PET-OMat-S (machine-learned potential) gives ScInN2 (Cmmm) a Voigt–Reuss–Hill shear modulus of 108.6 GPa, a VRH-averaged elastic modulus E of 270.8 GPa, a maximum phonon frequency at Γ (simulation cell) of 531.0 1/cm, a total-energy difference E − E(ordered Amm2) of 2.220 meV per atom, a polycrystalline Poisson's ratio ν (Hill average) of 0.247 and a longitudinal sound speed in the polycrystalline material of 7.141 km/s.
PBEsol gives CsH2PO3Te (Cm, #8) a Voigt–Reuss–Hill shear modulus of 11.28 GPa, a VRH-averaged elastic modulus E of 28.17 GPa, a polycrystalline Poisson's ratio ν (Hill average) of 0.248, a longitudinal sound speed in the polycrystalline material of 2.998 km/s and a polycrystalline shear wave velocity of 1.735 km/s.
PET-MAD-S 1.6 (machine-learned potential) predicts that AgLiCl2 (R-3m, #166) has a Voigt–Reuss–Hill shear modulus of 14.42 GPa, a VRH-averaged elastic modulus E of 38.53 GPa, an elastic constant C11 of 54.85 GPa, an elastic constant C12 of 26.31 GPa, an elastic constant C13 of 31.79 GPa and an elastic constant C33 of 66.16 GPa.
r2SCAN predicts that RbSn2AsBr2 (P-6m2, #187) (same cell size and shape as RbPb2AsBr2) has a Voigt–Reuss–Hill shear modulus of 10.82 GPa, a VRH-averaged elastic modulus E of 28.40 GPa, an elastic constant C11 of 34.26 GPa, an elastic constant C12 of 20.05 GPa, an elastic constant C13 of 16.97 GPa and an elastic constant C33 of 52.02 GPa.
MACE-MPA-0 (machine-learned potential) gives ordered Ta0.5Nb0.5N (P3m1, #156) a Voigt–Reuss–Hill shear modulus of 42.78 GPa, a VRH-averaged elastic modulus E of 120.8 GPa, an elastic constant C11 of 280.7 GPa, an elastic constant C12 of 198.7 GPa, an elastic constant C13 of 195.8 GPa and an elastic constant C33 of 301.8 GPa.
PBE gives ordered Hf0.75Ti0.25O2 (P-43m, #215) a Voigt–Reuss–Hill shear modulus of 52.06 GPa, a VRH-averaged elastic modulus E of 145.0 GPa, an elastic constant C11 of 376.0 GPa, an elastic constant C12 of 148.8 GPa and an elastic constant C44 of 28.99 GPa.
PET-OMat-S (machine-learned potential) gives Mg4As2Te (P-6m2, #187) a Voigt–Reuss–Hill shear modulus of 9.47 GPa, a VRH-averaged elastic modulus E of 26.13 GPa, an elastic constant C11 of 65.11 GPa, an elastic constant C12 of 39.12 GPa, an elastic constant C13 of 15.37 GPa and an elastic constant C33 of 60.07 GPa.
PBE+D3(BJ) gives TlGaSeTe (P-6m2) (remark: doubtful) a Voigt–Reuss–Hill shear modulus of 13.51 GPa, a VRH-averaged elastic modulus E of 34.63 GPa, an elastic constant C11 of 58.59 GPa, an elastic constant C12 of 18.23 GPa, an elastic constant C13 of 11.96 GPa and an elastic constant C33 of 41.48 GPa.
PET-OMat-S (machine-learned potential) predicts that BaMn2HfO6 (R3) has a Voigt–Reuss–Hill shear modulus of 53.92 GPa, a VRH-averaged elastic modulus E of 139.1 GPa, an elastic constant C11 of 237.2 GPa, an elastic constant C12 of 89.89 GPa, an elastic constant C13 of 63.73 GPa and an elastic constant C33 of 132.7 GPa.
PET-MAD-S 1.6 (machine-learned potential) gives Sc2AlN3 (P4/mmm, #123) a Voigt–Reuss–Hill shear modulus of 176.6 GPa, a VRH-averaged elastic modulus E of 412.7 GPa, an elastic constant C11 of 456.2 GPa, an elastic constant C12 of 51.37 GPa, an elastic constant C13 of 111.6 GPa and an elastic constant C33 of 405.5 GPa.
MACE-MPA-0 (machine-learned potential) predicts that t-Te (remark: doubtful: it relaxed to a cell whose proportions differ from the given one's by over 8%) has a Voigt–Reuss–Hill shear modulus of 10.02 GPa, a VRH-averaged elastic modulus E of 27.85 GPa, an elastic constant C11 of 54.85 GPa, an elastic constant C12 of 32.11 GPa, an elastic constant C13 of 38.40 GPa and an elastic constant C33 of 48.56 GPa. Measurements on Te (P3121) find a shear modulus of 16 GPa (trigonal), a Young's modulus of 41.2 GPa (291 K), a C11 of 32.7 GPa (trigonal, single crystal), a C12 of 8.6 GPa (trigonal, adiabatic), a C13 of 25 GPa (trigonal, single crystal) and a C33 of 71 GPa (single crystal).
PET-OMat-S (machine-learned potential) predicts that WTiAl10 (P312, #149) has a Voigt–Reuss–Hill shear modulus of 76.35 GPa, a VRH-averaged elastic modulus E of 184.7 GPa, an elastic constant C11 of 187.2 GPa, an elastic constant C12 of 56.10 GPa, an elastic constant C13 of 63.30 GPa and an elastic constant C33 of 218.2 GPa.